Computed values

wurtzite AlN (space group #186), Al-site Co, charge -2, spin 1, about C1 symmetry, nucleus: N with 3 Al at 1.81 to 1.82 Å and 1 Co at 2.11 Å, 2.11 Å from the atom with the most spin by DD-PBE0 on HSE06 geometries => a_iso(¹⁴N) 1.71 MHz, nitrogen-14 anisotropic hyperfine parameter (A∥ − a)/2 0.63 MHz, site spin magnetisation (Voronoi-cell integration) 0.005 electrons